Ru (elemental ruthenium) (space group P6_3/mmc, hexagonal), atomic chlorine adsorbed on the (0001) surface, Cl in a mid-terrace hcp site, bound to 3 terrace Ru atoms, one Cl per 8.1 Å of step, close-packed A step (square microfacet), unreconstructed vicinal (01-19) surface, alternating A and B steps, mean terrace width 10.5 Å | DFT-PBEsol (remark: not checked against measurements) | E − E(most stable terrace site) 0.09 eV
Cu (space group Fm-3m), adsorbed atomic N on the (111) surface, unreconstructed, with the B step (close-packed, with a triangular microfacet), on the vicinal (332) surface with terraces 11.7 Å wide, one N per 7.6 Å of step, with N at the step, bonded to 1 Cu of the step's foot, 2 Cu of the step's edge and 2 Cu of the terrace | DFT-PBEsol (remark: not checked against measurements) | E − E(most stable terrace site) -0.25 eV
Mo (space group Im-3m), adsorbed atomic H on the (110) surface, unreconstructed, with the step along [1-11], on the vicinal (5 4 -1) surface with terraces 11.5 Å wide, one H per 8.1 Å of step, with H at the step, bonded to 2 Mo of the step's edge and 1 Mo of the step's foot | r2SCAN+rVV10 on rescaled PBEsol geometries (remark: not checked against measurements) | E − E(most stable terrace site) 0.06 eV